rhombohedral ScIn2AlO6 (R3, #146) by optB88-vdW → theoretical widest DOS gap near the Fermi level E_F 2.626 eV, theoretical electronic gap between occupied and empty levels 2.626 eV